| Compound | Case | Functional | Remark | Initial-state In 1s binding-energy shift (relative to its element's mean in the defect-free film) [eV] | Initial-state In 1s binding-energy shift (relative to the same atom without the defect) [eV] |
|---|---|---|---|---|---|
| InGaZnO₄ in the amorphous state | In atom (bonded to 5 O; 3.49 Å from the defect) at an O vacancy (charge +2; the missing O was bonded to 2 Ga and 1 Zn; nearest metals Zn at 1.6 Å, Ga at 2.3 Å, Ga at 2.3 Å, Ga at 2.6 Å and Ga at 3.2 Å) | DFT (r2SCAN) | not checked against measurements; a learned potential made the glass; without the cell's charged background, about 0.2 eV higher per unit of positive charge; with the core hole its sign may differ | 0.04 | -0.12 |
| In₂O₃ in the amorphous state | In atom (bonded to 4 O; to 5 O without the defect; 2.75 Å from the defect) at an O vacancy holding two H (charge +2; as one H on metal and a hydroxyl; the missing O was bonded to 4 In; nearest metals In at 2.0 Å, In at 2.1 Å, In at 2.7 Å, In at 2.8 Å and In at 3.8 Å) | DFT (r2SCAN) | not checked against measurements; a learned potential made the glass; without the cell's charged background, about 0.2 eV higher per unit of positive charge; with the core hole its sign may differ | 0.46 | 0.07 |